Simulation summary

At the HSE06 on r²SCAN geometries level, an O atom (bonded to 1 In and 2 Ga; 3.43 Å from the defect) at interstitial H (charge -1; as H on metal; nearest metals In at 1.7 Å, Ga at 2.7 Å, In at 2.8 Å, Ga at 2.8 Å and Ga at 3.4 Å) in amorphous ternary oxide containing indium and gallium in a mole ratio of 1 to 1 (remark: such values missed their lab check; a learned potential made the glass; usually not the lowest form at this charge) shows a ¹⁷O C_Q of 6.59 MHz.
At the HSE06-D3//r²SCAN+rVV10 level, AsH3 adsorbed on hydroxylated monoclinic HfO2(001), with 7.6 bridging OH per nm² (coverage 0.95 per nm², intact) (remark: not checked against measurements) shows an E_ads (negative for stable adsorption) of -0.58 eV.
At the r²SCAN molecular dynamics level, one impact of a neutral 25 eV Kr atom on rearranged form of amorphous SiO2 with F (incident along the normal, on a line that passes 0.56 Å from F 1.4 Å below the top and 0.92 Å from Si 2.3 Å below the top, slab at 0 K) (remark: one trajectory, not a mean; a learned potential made the glass) shows a r_min(projectile–F) over the trajectory of 1.84 angstrom, a r_min(projectile–O) over the trajectory of 2.29 angstrom and a r_min(projectile–Si) over the trajectory of 1.96 angstrom.
According to RPBE//rev-vdW-DF2, Ti(N(CH3)2)2Cl2 adsorbed on Si-terminated C54-TiSi2(111) precovered with 3.7 N(CH3)2 per nm² (1.36 nm² cell) (remark: the same calculation in rev-vdW-DF2 missed its lab check on clean surfaces; it binds differently on the clean surface) has an E_ads − E_ads(clean surface), positive if weaker of 0.04 eV.
At the DFT-HSE06 level, a Ti-on-Zr substitution (Ti_Zr) in monoclinic ZrO2 (charge -1, spin 1/2, about C1 symmetry, nucleus: Ti with 7 O at 2.03 to 2.34 Å, part of the defect and with the most spin) (remark: transition-metal guests' couplings missed their lab check; much of the isotropic part may be the PAW potential's error; the orbital term is left out, and may be large) shows a smallest-magnitude principal value of the ⁴⁷Ti hyperfine tensor of 14.1 MHz, a principal titanium-47 hyperfine parameter of intermediate magnitude of 39.3 MHz, a principal value of A(⁴⁷Ti) with the largest magnitude of 76.5 MHz and a core-polarization contribution to the ⁴⁷Ti isotropic hyperfine coupling of 61.5 MHz.
According to DFT-r2SCAN, Li substituting for Zr in amorphous ZrB2 (avg. over sites) (remark: a learned potential made the glass) has an atoms-in-molecules (AIM) charge on Li of 0.86 e, a V_Bader(Li) of 3.3 Å3, a magnetic moment on Li of 0 μ_B and a distance from Li to its nearest neighbor of 2.33 angstrom.
According to r²SCAN ΔSCF on r²SCAN+rVV10 geometries, an O atom (in O2; bonded to O, and to Pd of the surface) of reacted O3 (split into O2 (on Pd) and O (on Pd)) on adsorbate-free Pd (111) facet (areal coverage of 0.95 per square nanometer) (remark: not checked against measurements; other products may be lower) has an O 1s XPS BE shift (ref. O bonded to O in O3 gas, adsorbate-free surface WF added) of -5.92 eV, an O 1s BE shift due to initial-state effects (reference: O attached to one O in an isolated O3 molecule, after addition of the work function of the surface without adsorbate) of -0.59 eV and a screening contribution to the O 1s binding energy shift vs. O bonded to O in gaseous O3 (adsorbate-free surface work function added) of -5.33 eV.
At the RPBE at r²SCAN's lattice level, a C-on-O substitution next to a Sr-on-Hf substitution (C_O–Sr_Hf) in HfZrO4 in Pc (polar orthorhombic phase, Hf and Zr in alternate (001) planes, charge -1, at a 3-fold site of O, C1 symmetry, local vibrational mode: the 2nd highest of 2, an asymmetric Hf-C-Zr stretch) (remark: its lab check passed, but had no case like this; may lie within the host's longitudinal optical band) shows a harmonic vibrational frequency of 776 cm⁻¹.
According to BEEF-vdW on rev-vdW-DF2 geometries, an ordered monolayer of the phosphonic acid C18H39O3P (R-PO(OH)2 → RPO3H* + ½ H2, R = octadecyl) on Ir(111) (clean surface) (coverage 3.93 molecules nm⁻², 1 per surface cell) (remark: not checked against measurements; a thicker slab probably binds a little more strongly) has an energy of reaction per attached molecule starting from the unfunctionalised substrate and the gas (negative if downhill) of -1.98 eV.
At the HSE06 on r²SCAN geometries level, an O atom (bonded to 3 In; 3.66 Å from the defect) at interstitial H (charge -1; as a hydroxyl; nearest metals Zn at 2.6 Å, In at 2.7 Å, Ga at 3.4 Å, Ga at 3.5 Å and Zn at 3.6 Å) in a-InGaZnO4 (low density, 5.24 g/cc) (remark: such values missed their lab check; a learned potential made the glass; metals trap two of the electrons, and in HSE06 such forms are almost never as stable as charge +1; includes a lasting rearrangement of the glass) shows a ¹⁷O C_Q of 4.70 MHz.
At the RPBE//rev-vdW-DF2 level, adsorbed Al(CH3)3 on Me-amd-precovered (3.1 nm⁻²) Ru(0001) (1.59 nm² cell, Me-amd: N,N'-dimethylacetamidinate) (remark: the same calculation in rev-vdW-DF2 missed its lab check on clean surfaces; a pose with a barely broken bond is lower; an adsorbed state may be short-lived; it may split as it lands; the clean surface's cell may differ in width; it binds differently on the clean surface) shows an E_ads − E_ads(clean surface), positive if weaker of 0.62 eV.
At the DFT-HSE06 level, Pd at an interstitial site (Pd_i) in wurtzite CdS (remark: a lower state may be missing; this method missed its lab check on levels) shows a 300 K emission peak width (FWHM) for capture of a CBM electron by the +1 charge state of 0.37 eV.